Calculations on Pb2Si3Ge5 in Cm with rSCAN yield an electronic DOS in a window of about ±0.4 eV centered on the Fermi energy of 0.103 states/eV per atom.

Calculations on C_i^0 in hexagonal pentatantalum trisilicide (supercell of 32 atoms) with r2SCAN yield an electronic DOS in a window of about ±0.4 eV centered on the Fermi energy of 0.424 states/eV per atom.

With PBE+D3(BJ), we obtain for Sb substituting for Pt in PtTe in R-3m (1 in 14) an electronic DOS in a window of about ±0.4 eV centered on the Fermi energy of 0.478 states/eV per atom.

With LDA, we obtain for O_i^0 in rhombohedral ScNbC2 in No. 166 (supercell of 28 atoms) an electronic DOS in a window of about ±0.4 eV centered on the Fermi energy of 0.206 states/eV per atom.

Calculations on W substituting for Mo (site 3 of 3) in TiMoN2 in C2/m (1 in 8) with PBEsol yield an electronic DOS in a window of about ±0.4 eV centered on the Fermi energy of 0.355 states/eV per atom.

Calculations on Nb_V in cubic TaV4Mo in No. 216 (1/16 substitution) with rev-vdW-DF2 (remark: doubtful: the average over energy may be far from the value at the Fermi level itself, and can even change the other way) yield an electronic DOS in a window of about ±0.4 eV centered on the Fermi energy of 0.704 states/eV per atom.

With PBEsol, we obtain for a neutral Ti vacancy in Ti2BSn in P63/mmc (32-atom cell) an electronic DOS in a window of about ±0.4 eV centered on the Fermi energy of 0.529 states/eV per atom.

With PBEsol, we obtain for P substituting for C in TaNbC2 in R-3m (1 in 14) an electronic DOS in a window of about ±0.4 eV centered on the Fermi energy of 0.342 states/eV per atom.

With RPBE, we obtain for In_i^0 in rhombohedral Au2In3Sn in No. 160 (supercell of 24 atoms) (remark: doubtful) an electronic DOS in a window of about ±0.4 eV centered on the Fermi energy of 0.324 states/eV per atom.

With PBE, we obtain for monoclinic Pd2PtCo3O6 in No. 12 an electronic DOS in a window of about ±0.4 eV centered on the Fermi energy of 0.298 states/eV per atom.

With r²SCAN+SOC, we obtain for Ti substituting for Re in hexagonal ReB2 in P63/mmc (1 in 8) an electronic DOS in a window of about ±0.4 eV centered on the Fermi energy of 0.213 states/eV per atom.

With WC, we obtain for a neutral Pd-on-Cd antisite in Li2CdPd in Fm-3m (32-atom cell) an electronic DOS in a window of about ±0.4 eV centered on the Fermi energy of 0.303 states/eV per atom.

Calculations on P_i^0 in orthorhombic ordered RuP0.5Sb0.5 in No. 31 (supercell of 32 atoms) with PBEsol yield an electronic DOS in a window of about ±0.4 eV centered on the Fermi energy of 0.511 states/eV per atom.

Calculations on CsCl-type AlIr with PBE (remark: doubtful) yield an electronic DOS in a window of about ±0.4 eV centered on the Fermi energy of 0.258 states/eV per atom.

With PBEsol, we obtain for N_C in rhombohedral ScTaC2 in No. 166 (1/14 substitution) an electronic DOS in a window of about ±0.4 eV centered on the Fermi energy of 0.155 states/eV per atom.

With PBEsol, we obtain for tetragonal Nb4NiSi in No. 124 an electronic DOS in a window of about ±0.4 eV centered on the Fermi energy of 0.863 states/eV per atom.